[r2SCAN+D3(BJ)] monoclinic PtSnS2Te2 (No. 10), uniaxially strained by -3.6% along [100] (remark: doubtful: the gap is so narrow that the bands may be crossed or inverted): calculated minimum direct band gap = 0.261 eV
[r2SCAN+D3(BJ)-ATM+SOC] monoclinic ordered LaP0.25As0.25Sb0.5 (No. 10) (remark: doubtful: it includes the strain energy of another functional's geometry): heat of formation = -1.66 eV atom⁻¹